DFT results

reaction O2* → 2 O* on Si/Ti-terminated C54-TiSi2(131) (axes a < b < c) | harmonic transition-state theory on r²SCAN+rVV10//rev-vdW-DF2 (remark: the same calculation in rev-vdW-DF2 missed its lab check on barriers; it probably has a faster way to split; no saddle, as the path falls straight to the products) | decadic logarithm of the forward rate coefficient in s⁻¹ at 200 °C 12.3 | decadic logarithm of the forward rate coefficient in s⁻¹ at 300 °C 12.6 | decadic logarithm of the forward rate coefficient in s⁻¹ at 400 °C 12.7 | log10(k_rev/s⁻¹) at 300 °C, per site at unit coverages -38.0 | base-10 logarithm of the reactive sticking coefficient at 300 °C 0.0